| crystal | symmetry | case | method | result | measured |
|---|---|---|---|---|---|
| Cs$_3$Ag$_3$Sb$_2$ | R$\bar{3}$m | gap: HSE06, wavelength: 589, thickness: 500 | PBE | calculated Kane parameter E$_p$ for the transition across the lowest direct bandgap 0.69 eV | - |
| AgInSiTe4 | I-4 | - | r2SCAN+rVV10 | net magnetization 0.00 μB per atom | - |
| ScSI | Pmmn | - | r2SCAN+D4 | electron effective mass m* 1.95 mₑ | - |
| LiAuS | Cmcm | - | vdW-DF-cx | density ρ 6.82 g/cc; energy above the convex hull of competing phases 70 meV atom⁻¹ | - |
| LiTc$_3$Pd$_2$ | P$\bar{6}$m2 | - | r2SCAN | net magnetization 0.00 μB per atom | - |
| Pb$_4$Ta$_5$Te$_2$Se$_8$ | R3m | - | r2SCAN+rVV10 | net transport spin polarization along the majority-spin direction 0.0 %; root mean square Fermi velocity 4.75 10⁵ m/s; ħω_p (minimum over directions) 1.15 eV; ρ$_{0λ}$ 22.0 10⁻¹⁶ Ω m²; resistivity–mean free path product along the most favorable axis 15.5 10⁻¹⁶ Ω m²; resistivity × electron MFP, worst axis 134.1 10⁻¹⁶ Ω m² | - |
| zinc-blende gallium(III) phosphide | - | - | HSE06 | calculated VBM–CBM gap 2.24 eV | band gap 2.25 eV (zincblende, indirect) |
| RbRh$_2$H$_7$ | Cmmm | - | r2SCAN+rVV10 | plasma energy (minimum over polarisation directions) 2.12 eV; solar absorption efficiency of a flat surface 53 %; LSPR quality factor −ε′/ε″ (λ = 1064 nm) 0.67; spectral reflectance at 1064 nm 54 %; T$_{vis}$ (daylight, 10 nm thick film) 63 %; 1064 nm reflectivity contrast between light polarizations 53 points | - |